Computed values

| Compound | Symmetry | Case | Functional | Remark | ΔH$_f$ [eV/atom] |
|---|---|---|---|---|---|
| Mn2Co2Ni2Au2N | Fmmm | - | hybrid DFT (HSE06) | doubtful: it includes the strain energy of another functional's geometry | -0.12 |
| Y$_3$FeAl$_3$Sn$_2$ | P$\bar{6}$2m | - | hybrid DFT (HSE06) | doubtful: it includes the strain energy of another functional's geometry | -0.51 |
| Mn$_2$CoAl | F$\bar{4}$3m | - | MACE-MPA-0+D3(BJ) (machine-learned potential) | - | -0.27 |
| In$_{10}$N$_2$AsP$_5$Sb$_2$ | Pm | - | DFT (r2SCAN) | doubtful: it includes the strain energy of another functional's geometry | -0.12 |
| Sr3PtAl2InSn2 | Amm2 | - | DFT-PBEsol | - | -0.61 |
| Pd$_4$Pt$_4$In | I4/mmm | - | hybrid DFT (HSE06) | - | -0.30 |
| Au$_3$Al$_2$ | Pnma | - | DFT (r2SCAN) | - | -0.36 |
| Mg2CdN2 | I4/mmm | - | vdW-DF3-opt1 | doubtful: it includes the strain energy of another functional's geometry | -0.48 |
| Mg$_2$Hg$_2$TeSe$_3$ | Pm | - | DFT (LDA) | doubtful: it includes the strain energy of another functional's geometry | -0.62 |
| IrBiS | P2$_1$3 | - | DFT-PBEsol | - | -0.31 |
| CaLaSe2 | P4/mmm | - | DFT-PBEsol | - | -2.00 |
| Bi$_2$Sb$_4$Se$_3$Te$_6$ | Cm | atomically thin sheet, 1 layer | r2SCAN+D3(BJ) | - | -0.18 |
| RuRh$_5$Al$_6$ | Immm | - | r2SCAN+D3(BJ)-ATM | - | -1.14 |
| Fe2Pt2Cu3Ni3 | Pm | - | DFT-PBEsol | - | 0.03 |
| Ru$_4$RhAl$_5$ | P4/m | - | N12 | doubtful: it includes the strain energy of another functional's geometry | -0.76 |
| PtCu$_5$ | C2/m | - | PET-OMAD-S (machine-learned potential) | - | -0.07 |